Q: What does r2SCAN meta-GGA give for sodium gadolinium sulfide (R$\bar{3}$m)?
A: The density is 4.38 g/cm³, the energy above competing phases is -134 meV/atom and the cohesive energy is 4.85 eV/atom.

Task: estimate the r2SCAN meta-GGA result for SrYScTe$_{4}$ (P2/m).
Answer: density 4.97 g/cm³, energy above competing phases 28 meV/atom and cohesive energy 4.39 eV/atom

Q: What does r2SCAN+D4 give for stibioclaudetite (SbAsO$_{3}$) (P2$_{1}$/c)?
A: The density is 5.05 g/cm³ and the energy above competing phases is -18 meV/atom.

Task: estimate the r2SCAN+rVV10 result for Hg$_{2}$GeTe$_{4}$ (I$\bar{4}$).
Answer: density 7.15 g/cm³, energy above competing phases -15 meV/atom and cohesive energy 2.33 eV/atom

Task: estimate the r2SCAN+rVV10 result for Sr$_{8}$P$_{5}$F (P1).
Answer: density 3.70 g/cm³, energy above competing phases 36 meV/atom and cohesive energy 4.01 eV/atom

Task: estimate the r2SCAN+U+rVV10 result for Mn$_{7}$As$_{10}$O$_{18}$Cl$_{8}$ (P$\bar{1}$).
Answer: density 3.85 g/cm³ and energy above competing phases 10 meV/atom

Task: estimate the r2SCAN meta-GGA result for ErAgPb (F$\bar{4}$3m).
Answer: density 10.47 g/cm³ and states at Fermi level 0.126 per eV per atom

Task: estimate the r2SCAN meta-GGA result for Ru$_{4}$Rh$_{3}$ (P6$_{3}$/m).
Answer: density 12.45 g/cm³, energy above competing phases 11 meV/atom, cohesive energy 5.93 eV/atom and states at Fermi level 0.82 per eV per atom

Task: estimate the r2SCAN meta-GGA result for LaYAu$_{3}$ (P4/nmm).
Answer: density 11.60 g/cm³, energy above competing phases 48 meV/atom, cohesive energy 4.53 eV/atom and states at Fermi level 0.59 per eV per atom

Q: What does r2SCAN meta-GGA give for LaCuTeS (P21/c)?
A: The density is 6.33 g/cm³, the energy above competing phases is -10 meV/atom and the cohesive energy is 4.77 eV/atom.

Q: What does r2SCAN meta-GGA give for Sc$_{3}$AlTiGe$_{3}$O$_{14}$ (Cm) (no spin)?
A: The density is 4.90 g/cm³ and the cohesive energy is 6.08 eV/atom.

Task: estimate the r2SCAN meta-GGA result for Ba$_{8}$RuNb$_{7}$O$_{28}$ (P1).
Answer: density 4.53 g/cm³, energy above competing phases 112 meV/atom and cohesive energy 6.27 eV/atom

Task: estimate the r2SCAN meta-GGA result for Ag$_{2}$MgGeS$_{4}$ (I$\bar{4}$).
Answer: density 4.09 g/cm³, energy above competing phases 3 meV/atom and cohesive energy 3.55 eV/atom

Q: What does r2SCAN meta-GGA give for Fe$_{2}$MnAl (I4/mmm)?
A: The density is 6.36 g/cm³, the energy above competing phases is 86 meV/atom, the cohesive energy is 4.14 eV/atom and the states at Fermi level is 0.73 per eV per atom.

Q: What does revTPSS give for Y$_{8}$OsSi$_{7}$O$_{28}$ (Cm)?
A: The density is 4.35 g/cm³.

Task: estimate the r2SCAN+U result for LuWO4 (P2/c).
Answer: density 9.93 g/cm³ and energy above competing phases 9 meV/atom